DFT results

argutite (germanium dioxide), Mn interstitial defect / DD-RSH-CAM (remark: a lower state may be missing; this method missed its lab check on levels) / zero-phonon line energy E_ZPL for capture of a hole by the defect with charge +2: 2.87 eV / relaxation energy E_rel (hole capture, initial charge +2): 1.48 eV / average phonon energy ⟨ħω⟩ for hole trapping at a defect of charge +2: 83 meV / lower bound to the Huang-Rhys S factor for hole capture at a centre in charge state +2: 17.9 / crossing-point barrier for nonradiative multiphonon hole capture by the center in charge state +2: 0.33 eV / peak photon energy emitted if hole capture by the +2 charge state is radiative: 1.39 eV
cubic ordered AlSb0.75As0.25 [P-43m, #215], H interstitial defect, an ordered alloy / r²SCAN+rVV10 with HSE06 band edges (remark: a lower state may be missing) / zero-phonon line energy E_ZPL for capture of a hole by the defect with charge 0: 1.08 eV
Dy2O3 [Ia-3], interstitial Co / r²SCAN with HSE06 band edges (remark: a lower state may be missing) / ZPL energy for electron capture by the +2 charge state: 2.92 eV / E_rel (e⁻ capture at q = +2): 1.58 eV / free-to-bound emission linewidth at 300 K (electron capture in charge state +2): 0.75 eV
rhombohedral lanthanum aluminate, As substituting for La / r²SCAN with HSE06 band edges / zero-phonon line energy E_ZPL for capture of a hole by the defect with charge -1: 3.97 eV / relaxation energy E_rel (hole capture, initial charge -1): 1.54 eV / average phonon energy ⟨ħω⟩ for hole trapping at a defect of charge -1: 44 meV / lower bound to the Huang-Rhys S factor for hole capture at a centre in charge state -1: 34.8 / crossing-point barrier for nonradiative multiphonon hole capture by the center in charge state -1: 0.96 eV / 300 K emission peak width (FWHM) for capture of a VBM hole by the -1 charge state: 0.74 eV
monoclinic WO3 (tungsten trioxide) [P21/c, #14], Pd interstitial defect / r²SCAN with HSE06 band edges (remark: a lower state may be missing; a charge may not be stable) / zero-phonon line energy E_ZPL for capture of a hole by the defect with charge +3: 1.73 eV / relaxation energy E_rel (hole capture, initial charge +3): 1.33 eV / average phonon energy ⟨ħω⟩ for hole trapping at a defect of charge +3: 46 meV / crossing-point barrier for nonradiative multiphonon hole capture by the center in charge state +3: 0.03 eV